Computed values

We ran PET-OMat-S (machine-learned potential) on ZrSi (#65) and found that its minimum optical phonon frequency ω_min at the Γ point (imaginary modes negative) is 123.2 1/cm.
We ran MACE-MPA-0 (machine-learned potential) on CdHgPCl (#25) (+2.4% biaxial strain in (010), no Poisson relaxation) and found that its minimum optical phonon frequency ω_min at the Γ point (imaginary modes negative) is 47.08 1/cm.
When Heusler Ni2FeSi is calculated with DFT (PBE), the minimum optical phonon frequency ω_min at the Γ point (imaginary modes negative) is 156.9 1/cm.
We ran SevenNet-l3i5 (machine-learned potential) on HfZrVNb2N5 (#44) and found that its minimum optical phonon frequency ω_min at the Γ point (imaginary modes negative) is 55.70 1/cm.